Computed values

With hybrid DFT (HSE06), we obtain for AlNbCl8 (C2/m) a calculated E_g (direct) of 3.33 eV and a bandgap calculated with spin–orbit coupling (SOC) of 3.25 eV. Calculations on an interstitial H atom in La3Pd15Bi2 (P63/mmc) with DFT (r2SCAN) yield an E_b of one added H atom of 0.50 eV, a lattice volume expansion due to a single hydrogen interstitial of 3.6 Å^3 and a H-induced change in net cell magnetic moment (one atom added) of 0.00 μ_B. Calculations on Ca8Ti7H4O20 (P1) with r2SCAN+U yield a calculated E_g (direct) of 2.73 eV. Calculations on Cd3Si2I6F8 (P-3) with DFT (r2SCAN) yield a formation energy from the elements of -2.11 eV/atom. With DD-r2SCANH with spin-orbit coupling, we obtain for Sr4CaMgAl4N8 (C2) a calculated electronic band gap of 3.92 eV. Calculations on K3HI2 (Pnma) with derived from HSE06, and from the study of self-trapping (r2SCAN+rVV10, with the carrier's self-interaction removed), with any spin-orbit correction yield a calculated separation of the self-trapped hole level from the CBM (any SOC correction included in the gap) of 2.70 eV. With r2SCAN+rVV10, we obtain for Rb6Na4Cu2BiSb3 (R-3m) a formation energy from the elements of -0.45 eV/atom. With DFT (r2SCAN), we obtain for Hf2IrZn (Fm-3m) a magnetization M of 0.00 μB per atom. With DFT (r2SCAN), we obtain for the La4Si4O13 (100) surface (P-1) an ionisation energy of 5.37 eV. Calculations on Ni3Ir4Zn (P-6m2) with DFT (r2SCAN) yield a formation energy from the elements of 0.00 eV/atom. Calculations on RuInSi2P5 (P1) with DFT (r2SCAN) yield a D_calc of 4.44 g/cc, an energy relative to competing phases of 145 meV atom⁻¹ and an energy of cohesion of 4.18 eV/atom. With DFT (r2SCAN), we obtain for CaPt (Pnma) a formation energy from the elements of -0.94 eV/atom.